Simulation summary

2×1-reconstructed Si(001), otherwise H-terminated, reaction Ga(CH3)3(g) → Ga(CH3)2* + CH3* (dissociative adsorption) at the two atoms of one dimer (bare Si and bare Si), in-plane supercell area 2.36 nm² by r2SCAN+rVV10 -> ΔZPE of reaction (separated reactants → product) 0.08 eV
reaction WHCl$_5$(g) + e⁻ → WHCl$_4$⁺(g) + Cl⁻(g) + e⁻ by ωB97M-V//ωB97X-D3(BJ) (remark: not checked against measurements) -> thermodynamic energy threshold E$_{thr}$ at 0 K 6.78 eV
MgCl2(10-14), reaction Mg(CF3COO)* + Cl* → Mg vacancy + MgCl(CF3COO)(g) at a top Mg atom (originally bonded to 5 Cl), 1.56 nm² cell by RPBE//r2SCAN+rVV10 (remark: not checked against measurements) -> energy cost of releasing the etch product from the surface into the gas phase 1.39 eV
beta-gallium(III) oxide (C2/m), pair made of substitutional N on the O site and a vacancy on the O sublattice (N$_{\mathrm{O}}$–V$_{\mathrm{O}}$), charge +2, spin 1/2, on the O site with 4 Ga at a mean 2.01 Å and the O site with 3 Ga at a mean 1.87 Å, about C1 symmetry, nucleus: Ga with 4 O at 1.85 to 2.08 Å and 1 N at 1.93 Å, 1.93 Å from the atom with the most spin by DD-PBE0 on HSE06 geometries -> ⁶⁹Ga quadrupole coupling constant 29.2 MHz, net unpaired spin inside the atomic Voronoi polyhedron -0.003 electrons
gallium nitride (P6$_3$mc), ordered alloy formed by replacing 1 out of every 2 Ga atoms with Sc, wurtzite-type, uncharged GaScN$_2$ cell in space group P3m1 with full (0001) monolayers of Sc, [0001] tensile loading with all other stresses relaxed to zero by r²SCAN -> d(Sc–N) of the most stretched bond at tensile strain ε = 0% 2.142 Å, d(Sc–N) of the most stretched bond at tensile strain ε = 1% 2.148 Å, d(Sc–N) of the most stretched bond at tensile strain ε = 2.5% 2.159 Å, d(Sc–N) of the most stretched bond at tensile strain ε = 5% 2.184 Å, d(Sc–N) of the most stretched bond at tensile strain ε = 7.5% 2.217 Å, d(Sc–N) of the most stretched bond at tensile strain ε = 10% 2.260 Å
silicon nitride wet-etch step in which aqueous H$_3$O⁺ breaks the Si-N bond of the model cluster Si(NH$_2$)$_2$F-NHSiH$_3$ by acid hydrolysis, 4 extra explicit H2O, [etchant] = 1 M, associative pathway by r2SCAN-D4/SMD//B3LYP-D4 (remark: this method missed its lab check; probably overstates the barrier, as another protonated group would leave first; ωB97M-V's Si-N barriers are far below those from measured etch rates) -> effective activation Gibbs energy at 25 °C (maximum rise above the lowest preceding minimum, reactants included) 31.6 kJ mol⁻¹, log10 k (Eyring, per bond, k in s⁻¹, 25 °C, 1 M etchant) 7.3
amorphous Si$_3$N$_4$ with surface densities of 4.3 NH$_2$ and 4.3 NH per nm², reaction N-H* + PH3 → N-PH2* + H2, in-plane cell area 1.16 nm² by ωB97M-V//r2SCAN+rVV10 (remark: r2SCAN+rVV10 missed its lab check on barriers; its edge-sharing tetrahedra may be unusually reactive; one patch of a glass that a learned potential made; the slab has a lower form) -> activation energy from the adsorbed state 2.51 eV, transition-state energy relative to the separated reactants 2.15 eV
AgNbO3 (P21/c) by LDA (remark: the same calculation in r2SCAN+rVV10 missed its lab check) -> static dielectric constant (at 0 K) 68.0
gaseous CH3N(CH3)CH2CHCH2 by PBE0-D3(BJ) -> permanent electric dipole moment 0.52 D, ε$_{HOMO}$ -6.29 eV, calculated ΔE$_{HOMO}$-LUMO 6.16 eV, zero-point correction 403.8 kJ mol⁻¹, standard molar entropy at 298 K 352 J/(mol K)
MoP (P-6m2) by optB88-vdW//rev-vdW-DF2 (remark: not checked against measurements) -> formation enthalpy at 298 K including harmonic vibrational contributions, with solid Mo and black phosphorus as reference states -0.634 eV/atom
aqueous [Cu(OH)3(H2O)], square planar, singlet by B3LYP-D4/C-PCM with no outer waters -> shortest copper–hydroxide bond length 1.803 Å, longest Cu–OH bond 1.821 Å, bond length R(Cu–OH₂) 1.941 Å
Mo adatom on Mo(110) (bcc), surface reconstruction not considered by r2SCAN + transition-state theory with r2SCAN vibrations (remark: this method missed its lab check) -> base-10 logarithm of the defect diffusion coefficient (cm²/s) across [001] at 300 °C -7.6, log10[δ$_s$ D$_s$ (cm³/s)] across [001] at T = 100 °C -33.6, log10[δ$_s$ D$_s$ (cm³/s)] across [001] at T = 300 °C -25.3, log10[δ$_s$ D$_s$ (cm³/s)] across [001] at T = 400 °C -23.0
gaseous triethylamine (NEt3), N atom (bonded to 3 C), in the isolated-molecule limit by r2SCAN on r2SCAN+rVV10 geometries -> ground-state partial charge on N from Bader analysis -1.11 e, Bader charge on core-ionised N, counting the hole's positive charge -1.12 e
aqueous [Ca(H2O)9]²⁺, tricapped trigonal prismatic, singlet by ωB97M-V/SMD//B3LYP-D4 with no outer waters -> smallest Wiberg bond order among the Ca–OH2 bonds 0.04, largest Ca–water Wiberg bond order 0.06
hexagonal palladium silicide (P-62m), Pd excess of 0.2 at.% by PBEsol + dilute-defect thermodynamics (remark: the same calculation in r2SCAN missed its lab check on diffusion in compounds; a lower path may exist; the crystal distorts easily, so it may depend on the cell) -> Arrhenius activation energy of D$_c$ for the Si antisite-vacancy pair at 300 °C, including defect formation and migration 6.53 eV
the aqueous cleavage of the Sn-O bond of Sn(CH3)(OH)2-OSn(OH)2CH3 (a cluster model of a tin-oxo resist) by H3PO4, 3 further explicit waters, etchant at 1 mol/L, a path on which the metal first binds the new group by ωB97M-V/C-PCM//B3LYP-D4 (remark: this method missed its lab check; the metal has fewer neighbors than in many solids, so may react far more easily than its film; the metal may hold too few waters; ωB97M-V's barriers on metals are below measured ones; forms with a further bridge, which can be much lower, were left out) -> overall free-energy barrier ΔG‡ (25 °C, largest climb from the reactants or any earlier minimum, even an off-pathway one) 22.4 kJ mol⁻¹, log10 k (Eyring, per bond, k in s⁻¹, 25 °C, 1 M etchant) 8.9
transition state of the gas-phase reaction Mo(MeCp)(CO)(NO) + B(OH)(OSiH3)2 → MoH(OB(OSiH3)2)(MeCp)(CO)(NO), singlet path; second reactant: a molecular model of boron's hydroxyl; surface modeled: silica by ωB97X-D3(BJ) -> bond-breaking H···O distance 1.38 Å, MBO of the breaking H–O bond 0.27, bond-forming Mo···H distance 1.74 Å, Mayer bond order of the forming Mo-H bond 0.47, bond-forming Mo···O distance 2.16 Å, Mayer bond order of the forming Mo-O bond 0.36
C15 Al2Sc (Fd-3m), r2SCAN structure by HSE -> product of bulk resistivity and electron mean free path, ρ₀λ, for constant mean free path 14.0 ×10⁻¹⁶ Ω m²
B1 zirconium nitride, diffusion of N-site C via N vacancies, path: the lowest for long-range travel by r²SCAN (remark: not checked against measurements) -> migration barrier 4.74 eV
OH-terminated amorphous Al$_2$O$_3$ (7.2 OH nm⁻²), reaction O-H* + Mo(MeCp)(CO)2(NO) → O-Mo(CO)2(NO)* + MeCpH (Mo(MeCp)(CO)2(NO) = dicarbonyl(methylcyclopentadienyl)(nitrosyl)molybdenum) at a full inhibitor layer of (dimethylamino)trimethylsilane (bound by SiMe3(NMe2) + H* → SiC3H9* + C2H7N; 2.7 per nm²), less one molecule per cell,, in-plane cell area 1.11 nm² by r2SCAN+rVV10 (remark: an unconfirmed saddle; one patch of a glass that a learned potential made; the slab has a lower form) -> Bader charge on the reacting O atom in the transition state -1.38 e, Bader charge on the reacting H atom in the transition state 0.34 e, Bader charge on the reacting Mo atom in the transition state 1.69 e, Bader charge on the reacting C atom in the transition state -0.16 e
the gas-phase dissociation RuCl2(CO)2 → RuCl2(CO) + CO by CCSD(T)//ωB97X-D3(BJ) (remark: not checked against measurements) -> 0 K bond dissociation energy 1.60 eV
α-cristobalite SiO2(101) with 4.9 F per nm², etch step (*O)SiF3 + H(g) → *OH + SiF3(g) (H• breaking the last Si-O back bond, from the O side; once the site has reacted with 2 HF), 1.63 nm² cell by HSE06-D3(BJ)//r2SCAN+rVV10 (remark: this method missed its lab check on barriers; a lower path may exist; semilocal DFT tends to lower or remove radicals' barriers) -> activation barrier relative to the adsorbed reactants 1.63 eV, transition-state energy relative to the separated reactants 1.62 eV, activation energy of the reverse reaction starting from the adsorbed products 1.17 eV, ΔE$_{overall}$ (maximum of later-state minus earlier-state energy, incl. desorption) 1.63 eV
amorphous InGaZnO4 (cooled at 3 K/ps), O atom (bonded to 2 In and 2 Zn at 2.03 to 2.39 Å), defect-free, quenched sample 8 by r²SCAN (remark: such values missed their lab check; a learned potential made the glass) -> C_Q(¹⁷O) 2.21 MHz, η$_Q$ 0.53
orthorhombic La$_3$Sn$_4$ (Cmcm), r2SCAN-relaxed structure, a < b < c by r2SCAN with spin–orbit coupling + Boltzmann transport with a constant mean free path (remark: not checked against measurements) -> transverse orbital magnetoresistance ratio averaged over three axes for field times mean free path of 100 T nm 2.8 %, transverse orbital magnetoresistance ratio averaged over three axes for field times mean free path of 1000 T nm 63 %, orbital magnetoresistance with field parallel to current (average of three axes, B times mean free path = 100 T nm) 0.67 %, orbital magnetoresistance with field parallel to current (average of three axes, B times mean free path = 1000 T nm) 7.8 %
L12 Pt$_3$Ag (Pm-3m), no grain boundaries, completely diffuse surface scattering, orientation average by RPBE + a Boltzmann size-effect model (remark: not checked against measurements; its bulk resistivity comes from a calculation that missed its lab check) -> electrical resistivity at T = 295 K for a square cross-section interconnect line with 5 nm width 25.5 μΩ·cm, electrical resistivity at T = 295 K for a square cross-section interconnect line with 10 nm width 17.9 μΩ·cm, electrical resistivity at T = 295 K for a square cross-section interconnect line with 20 nm width 13.8 μΩ·cm, electrical resistivity at T = 295 K for a square cross-section interconnect line with 50 nm width 11.4 μΩ·cm
CH$_3$C(CH$_2$)(O)C(CH)CH$_2$* + O* -> CH$_3$C(CH)(O)C(CH)CH$_2$* + OH* on Ru (10-11) by rev-vdW-DF2 -> C–H distance in the transition state, breaking bond 1.42 Å, transition-state H–O distance for the bond being formed 1.34 Å, magnitude of the imaginary vibrational wavenumber at the saddle point, slab kept rigid 1580 cm-1, total net Bader charge of the adsorbed species in the TS geometry -1.80 e, ZPE correction to E$_a$,fwd -0.13 eV
F atom elimination from AsF$_3$ upon gas-phase electron capture to leave the AsF$_2$⁻ anion by ωB97M-V//ωB97X-D3(BJ) (remark: not checked against measurements) -> thermodynamic energy threshold E$_{thr}$ at 0 K 3.80 eV
wurtzite AlN with Ca on 4.17% of the cation sites and Ta on 2.08% of the cation sites, stress-free, one quasi-random Al45Ca2TaN48 cell by HSE -> static dielectric constant perpendicular to c at fixed strain 8.11, c-axis static dielectric constant, strain-clamped 9.79
substrate-free ZrO$_2$ film 3 cation layers thick, cut parallel to the (101) plane of the tetragonal P42/nmc crystal, lattice allowed to relax in the film plane, areas evaluated as cut, nothing adsorbed, axes of the 3.6 × 3.6 × 5.2 Å cell by r2SCAN+rVV10 (remark: not checked against measurements; the film left that phase as it relaxed, and what it became depends on the search) -> layer-averaged bond length for cation layer 1 (layer 1 outermost, both faces averaged) 2.170 Å, layer-averaged bond length for cation layer 2 (layer 1 outermost, both faces averaged) 2.169 Å
zinc-blende Si$_{0.5}$Ge$_{0.5}$, pair made of substitutional Ga on the Si site and substitutional P on the Ge site (Ga$_{\mathrm{Si}}$–P$_{\mathrm{Ge}}$), ordered alloy, lowest-energy configuration for each charge state by HSE (remark: not checked against measurements) -> lowest principal elastic dipole moment at charge 0 (positive sign: defect expands the lattice) -1.4 eV, intermediate eigenvalue of the elastic dipole tensor in charge state 0 (positive for lattice expansion) -1.4 eV, largest principal value of the elastic dipole tensor in charge state 0 (positive for lattice expansion) -1.1 eV
Ti–Y pair (neutral atoms, isolated), lowest electronic state found, relative to the separated-atom limit by scalar-relativistic PBE0 (remark: not checked against measurements) -> interaction energy ΔE$_{int}$ at 0.6 Å 852.3 eV, interaction energy ΔE$_{int}$ at 0.7 Å 514.9 eV, interaction energy ΔE$_{int}$ at 0.8 Å 314.5 eV, interaction energy ΔE$_{int}$ at 0.9 Å 193.3 eV, interaction energy ΔE$_{int}$ at 1 Å 123.0 eV, interaction energy ΔE$_{int}$ at 1.1 Å 78.33 eV
a-InGaZnO (In:Ga:Zn = 4:2:3), O atom (bonded to 1 In and 2 Ga; 3.34 Å from the defect) at an O vacancy (charge +2; the missing O was bonded to 2 In, 1 Ga and 1 Zn; nearest metals Zn at 2.0 Å, In at 2.2 Å, Ga at 2.3 Å, In at 2.6 Å and Zn at 3.1 Å) by LAK on r2SCAN geometries (remark: such values missed their lab check; a learned potential made the glass) -> C_Q(¹⁷O) 6.05 MHz